## layered hexagonal Al0.75Sc0.25N (held flat) where O fills 6.25% of the anion sites and compensating vacancies fill 2.08% of the cation sites, epitaxially strained to the (0001) plane of the wurtzite phase at -3% biaxial strain, single Al35Sc12N45O3 SQS
r2SCAN+rVV10 results
effective coordination number of O: 2.1
mean bond length of O: 1.785 Å

## antipolar Pbca phase of Hf0.5Zr0.5O2 with Ga substituted on 12.5% of the cation sites and 3.12% of the O sites vacant for charge compensation, Hf14Zr14Ga4O62 SQS supercell, one configuration, matched to the polar phase's (111) plane at -2% biaxial strain, own lowest-energy orientation
r2SCAN+rVV10 results
effective coordination number of O: 3.3
mean bond length of O: 2.101 Å

## Pca2₁ Hf0.5Zr0.5O2 with 12.5% Gd on cation sites, compensated by vacancies on 3.12% of O sites, Hf14Zr14Gd4O62 SQS supercell, one configuration, matched to the polar phase's (001) plane at +2% biaxial strain, own lowest-energy orientation
r2SCAN+rVV10 results
effective coordination number of O: 3.3
mean bond length of O: 2.152 Å

## polar Pca2₁ HfO2 with cation-site fractions of 3.12% Sr and 3.12% W, fully relaxed Hf30SrWO64 supercell, one special quasi-random structure
r2SCAN+rVV10 results
effective coordination number of O: 3.3
mean bond length of O: 2.122 Å

## Si,Sn co-doped antipolar orthorhombic Pbca HfO2 with 3.12% Si and 3.12% Sn on the cation sites, fully relaxed Hf30SiSnO64 supercell, one special quasi-random structure
r2SCAN+rVV10 results
effective coordination number of O: 3.3
mean bond length of O: 2.109 Å

## Hf0.75Zr0.25O2 + 3.12 at.% Ti (cation basis), orthorhombic Pbca, antipolar, fully relaxed Hf23Zr8TiO64 supercell, one special quasi-random structure
r2SCAN+rVV10 results
effective coordination number of O: 3.4
mean bond length of O: 2.131 Å

## Al,Ta co-doped antipolar orthorhombic Pbca HfO2 with 6.25% Al and 6.25% Ta on the cation sites, Hf28Al2Ta2O64 SQS supercell, one configuration, matched to the polar phase's (001) plane at +2% biaxial strain, own lowest-energy orientation
r2SCAN+rVV10 results
effective coordination number of O: 3.3
mean bond length of O: 2.123 Å

## t-phase Hf0.5Zr0.5O2 (P42/nmc) doped with 6.25% La (cation-site basis) and 3.12% H (anion-site basis), fully relaxed Hf15Zr15La2O62H2 supercell, one special quasi-random structure
r2SCAN+rVV10 results
effective coordination number of O: 3.3
mean bond length of O: 2.151 Å
effective coordination number of H: 2.8
mean bond length of H: 2.120 Å

## antipolar orthorhombic HfO2 (space group Pbca) in which aluminum substitutes for 3.12% of the cations and hydrogen for 1.56% of the anions, fully relaxed Hf31AlO63H supercell, one special quasi-random structure
r2SCAN+rVV10 results
effective coordination number of O: 3.4
mean bond length of O: 2.123 Å

## monoclinic ZrO2 (P21/c) alloyed with Ba and Ta at 6.25% and 12.5% of the metal sites, respectively, fully relaxed Zr26Ta4Ba2O64 supercell, one special quasi-random structure
r2SCAN+rVV10 results
effective coordination number of O: 3.2
mean bond length of O: 2.128 Å

## t-phase HfO2 (space group P42/nmc) with 3.12 cation% Ba and 6.25 cation% Ta, fully relaxed Hf29Ta2BaO64 supercell, one special quasi-random structure
r2SCAN+rVV10 results
remark: the tetragonal cell is distorted, and is tetragonal only on average
effective coordination number of O: 3.3
mean bond length of O: 2.130 Å

## Hf0.5Zr0.5O2 + 6.25 at.% Sn (cation basis), orthorhombic Pbca, antipolar, Hf15Zr15Sn2O64 SQS supercell, one configuration, matched to the polar phase's (111) plane at -2% biaxial strain, own lowest-energy orientation
r2SCAN+rVV10 results
effective coordination number of O: 3.4
mean bond length of O: 2.126 Å

## Hf0.75Zr0.25O2 (Pbcn, SG 60) with lanthanum at 6.25% of cation sites, charge neutrality being kept by oxygen vacancies at 1.56% of oxygen sites, fully relaxed Hf23Zr7La2O63 supercell, one special quasi-random structure
r2SCAN+rVV10 results
effective coordination number of O: 2.8
mean bond length of O: 2.090 Å

## wurtzite ZnO with 25% Na and 25% In on the cation sublattice, fully relaxed Zn24Na12In12O48 supercell, one special quasi-random structure
r2SCAN+rVV10 results
effective coordination number of O: 3.8
mean bond length of O: 2.047 Å

## t-phase HfO2 (space group P42/nmc) with 3.12 cation% Sr and 6.25 cation% Ta, fully relaxed Hf29Ta2SrO64 supercell, one special quasi-random structure
r2SCAN+rVV10 results
remark: the tetragonal cell is distorted, and is tetragonal only on average
effective coordination number of O: 3.3
mean bond length of O: 2.131 Å